a cubic BaPtP(210) slab in P2₁3, no. 198 was studied in r²SCAN+rVV10, where its work function equals 2.87 eV.
a hexagonal Zr₃Nb₂Ga₄(112̄0) slab in P6₃/mcm, no. 193 was studied in r2SCAN meta-GGA, where its work function equals 3.66 eV.
The (103) surface of CsPt2P2 in I4/mmm was studied in r²SCAN+rVV10, where its work function equals 3.83 eV.
Within DFT (PBE), an orthorhombic CsNi₄S₄(010) slab in Cmmm, no. 65 (spin-unpolarized) is found to have a work function of 1.91 eV.
Within r2SCAN meta-GGA, an orthorhombic LaNiSi₂(131) slab in Cmcm, no. 63 (spin-unpolarized) is found to have a work function of 3.47 eV.
Within DFT (PBE), an orthorhombic YSn₂(111) slab in Cmcm, no. 63 is found to have a work function of 3.90 eV.
a tetragonal SrB₂C₂(001) slab in P4/mbm, no. 127 was studied in r2SCAN meta-GGA, where its work function equals 1.96 eV.
Within r2SCAN meta-GGA, the (103) surface of CaPd2Si2 in I4/mmm is found to have a work function of 3.90 eV.
a rock salt cerium monoxide(100) slab was studied in DFT (PBE), where its work function equals 2.22 eV.
a cubic ThRu(110) slab in Pm3̄m, no. 221 was studied in DFT (PBE), where its work function equals 3.20 eV.
an orthorhombic Y₃In₅(110) slab in Cmcm, no. 63 was studied in DFT (PBE), where its work function equals 3.89 eV.
Within r2SCAN meta-GGA, a rhombohedral La₂Hf₅Be₁₂(0001) slab in R3̄m, no. 166 is found to have a work function of 2.73 eV.